C on O's site next to Mg on Si's site in alpha-quartz SiO2 (space group P3221) (in its lowest form at each charge) was studied in HSE (remark: the spin is unsure; not checked against measurements), where its relaxation volume in charge state 0 equals -11.7 Å³.
The beryllium-calcium pair (Be(Ga)–Ca(Ga)) in monoclinic gallium sesquioxide (charge -1, spin 1/2, on the Ga site with 4 O at a mean 1.84 Å and the Ga site with 6 O at a mean 2.00 Å, about C1 symmetry, nucleus: O with 1 Be at 1.73 Å, 1 Ga at 2.06 Å and 1 Ca at 2.33 Å, with the most spin) was studied in HSE, where its spin-up minus spin-down p occupation in the atom's PAW sphere equals 0.679 electrons.
An O atom (bonded to 4 In; 3.34 Å from the defect) at an O vacancy (charge 0; the missing O was bonded to 4 In; nearest metals In at 1.8 Å, In at 2.1 Å, In at 2.3 Å, In at 2.7 Å and Ga at 3.7 Å) in amorphous InGaO_x (In/Ga = 2/1) was studied in LAK on r2SCAN geometries (remark: such values missed their lab check; a learned potential made the glass), where its C_Q(¹⁷O) equals 2.09 MHz.
Si(111)(2×2) + 19.5 F/nm², adsorbed on the bare adatom–rest-atom surface (1.53 nm² surface cell) was studied in r2SCAN+rVV10 (remark: a rebuilt layer, which a real surface needn't reach; from a provisional projection), where its pre-modification mean ICOHP of the Si-Si back bonds that survive, at surface Si that becomes bonded to 1 added F equals -5.21 eV and its post-modification mean ICOHP of surviving Si-Si back bonds at surface Si bonded to 1 added F equals -5.58 eV.
Ca on Al's site next to Hf on Al's site in wurtzite AlN (space group P63mc) (charge +1, spin 1/2, about C1 symmetry, nucleus: Ca with 5 N at 2.16 to 2.76 Å, part of the defect, 2.19 Å from the atom with the most spin) was studied in PBEsol on HSE06 geometries (remark: the sign means little, as η is near 1), where its eQV_zz/h for ⁴³Ca equals 2.75 MHz.
an O vacancy with added N near the interface of amorphous Hf0.5Zr0.5O2 on amorphous SiO2 (1.2 Å into the amorphous Hf0.5Zr0.5O2 from interface 1) was studied in HSE (remark: one site in one model; a nearby site is lower; a lower state of another sort isn't counted; a lower structure may be missing; not checked against measurements), where its passivation reaction energy referenced to N2 molecules, with the Fermi level at mid-gap of amorphous Hf0.5Zr0.5O2 (negative = exothermic) equals 0.90 eV and its passivation reaction energy with NH3 as source and 3/2 H2 as by-product, EF at mid-gap of amorphous Hf0.5Zr0.5O2 (negative if exothermic) equals 2.01 eV.
the reaction Mo(CH2CHCH2)Cp(CO)2* + O* → Mo(CH2CHCH2)(CO)2* + cyclo[CH(O)CHCHCHCH]* on Mo(110) precovered with 9.1 O per nm² (surface cell area 1.75 nm²) was studied in r2SCAN+rVV10//rev-vdW-DF2 (remark: the same calculation in rev-vdW-DF2 missed its lab check on clean surfaces' barriers; the layer rearranges into a higher form than its reference, and a lower one may exist; the barrier may be too low, as DFT didn't follow the whole path; only an estimate, as no saddle converged), where its transition-state energy relative to the separately adsorbed reactants equals 4.07 eV.
Within PBEsol ΔSCF on r2SCAN+rVV10 geometries, a surface O atom (bonded to H and Ta, and to Hf of the adsorbate; 0.9 Å below the adsorbate-free surface's top heavy atom) beside the adsorbed product of the step O-H* + O-Hf(NEtMe)3* → (O)2Hf(NEtMe)2* + HNEtMe (earlier: Hf(NEtMe)4 binds at O-H and loses NEtMe as HNEtMe) on amorphous Ta2O5 with 4.7 OH per nm² (coverage 0.79 per nm²) (remark: its lab check passed, but had no case like this; one small patch, and a learned potential made the glass; the surface is metastable, as it has a lower form; the product may have lower forms) is found to have an O 1s binding energy (referenced to the vacuum level of the adsorbate-free surface, calibrated to one measured line) of 536.67 eV and an O 1s chemical shift referenced to the substrate's own O 1s line of 1.33 eV.
Within rev-vdW-DF2, Cl abstraction from ZrCl4* by adsorbed Al(N(CH3)2)3, giving Al(N(CH3)2)3Cl* and ZrCl3*, on D023-structured ZrAl3(110) with Al termination is found to have a transition-state Zr–Cl bond length for the bond being broken of 3.06 Å, a r(Al···Cl) of the newly forming bond in the transition structure of 2.53 Å, an abs(ν_imag) at the TS, rigid slab of 86 cm-1, a net Bader charge of the adsorbate at the transition state of -1.85 e and a ZPE difference between transition state and initial state of -0.01 eV.
Within r2SCAN ΔSCF on r2SCAN+rVV10 geometries, an S atom (bonded to 4 F, and to 2 Si of the surface) of intact adsorbed SF4 on bare NiSi(010), in the setting Pnma, whose b is the shortest axis (coverage 0.89 per nm²) (remark: not checked against measurements; the thin slab distorts; the surface is metastable, as it has a lower form; at best metastable, as a reacted form is lower) is found to have a work-function-corrected S 2p3/2 binding energy shift vs. S with 4 bonded F neighbours in SF4 vapour (Φ of the adsorbate-free surface added) of -5.73 eV, a sulfur 2p3/2 chemical shift (initial-state part, relative to sulfur bonded to 4 F in SF4 vapour, after adding the work function of the surface without adsorbates) of -1.34 eV and a final-state (FS) term of the S 2p3/2 CLS (ref. S bound to 4 F in SF4 gas, adsorbate-free surface WF added) of -4.39 eV.
Within LAK on r2SCAN geometries, an O atom (bonded to 1 Ga and 3 Zn; 2.69 Å from the defect) at interstitial H (charge -1; as H on metal; nearest metals Zn at 1.6 Å, Zn at 2.0 Å, Zn at 2.4 Å, Ga at 2.5 Å and Ga at 2.9 Å) in amorphous GaZnO_x (Ga/Zn = 1/2) (remark: such values missed their lab check; a learned potential made the glass; usually not the lowest form at this charge; includes a lasting rearrangement of the glass) is found to have a C_Q(¹⁷O) of -2.25 MHz.
An O atom (bonded to 1 In and 2 Ga; to 2 In and 1 Ga without the defect; 2.47 Å from the defect) at interstitial H (charge -1; as H on metal; nearest metals In at 1.8 Å, In at 2.1 Å, Ga at 2.7 Å, Ga at 2.8 Å and In at 3.2 Å) in amorphous InGaZnO_x (In/Ga/Zn molar ratio 2/3/1) was studied in HSE06 on r2SCAN geometries (remark: such values missed their lab check; a learned potential made the glass; the structure isn't a minimum in HSE06; usually not the lowest form at this charge; includes a lasting rearrangement of the glass), where its C_Q(¹⁷O) equals 5.18 MHz.
layered hexagonal (held flat) Zn0.67Mg0.33O with Sc on 4.17% of the cation sites and compensating vacancies on 2.08% of the cation sites (stress-free, one quasi-random Zn29Mg16Sc2O48 cell) was studied in HSE06 on r2SCAN+rVV10 geometries (remark: this method missed its lab check), where its computed band gap (counting any defect levels) equals 3.2 eV.
a 4-atom Bi cluster on Rh(111) (unreacted with the surface) was studied in RPBE (remark: the same calculation in r2SCAN+rVV10 missed its lab check; a larger cell may hold a lower, longer shape), where its energy of the non-flat (heaped or upright) geometry referenced to the flat-lying geometry equals 2.92 eV.
Within DD-PBE0 on HSE06 geometries, the indium-indium pair (In(Sn)–In(Sn)) in rutile tin(IV) oxide (charge +1, spin 3/2, about C1 symmetry, nucleus: Sn with 6 O at 2.00 to 2.13 Å, 2.13 Å from the atom with the most spin) (remark: a lower, rearranged state exists; a state with opposed spins is lower; the ground state is unsure; the isotropic part lacks core polarization) is found to have an a_iso(¹¹⁹Sn) of 48.0 MHz and an axial component b of the tin-119 hyperfine tensor (A∥ = A_iso + 2b) of 1.95 MHz.
Within rev-vdW-DF2 with HSE06 band edges, substitutional rhodium on the cadmium site (Rh(Cd)) in zinc-blende cadmium monosulfide (space group No. 216) (chemical potentials referenced to the elemental phases) (remark: not checked against measurements) is found to have a formation energy with the Fermi level at midgap of 2.53 eV and a ground-state defect charge for EF − EV = Eg/2 of 0.00 e.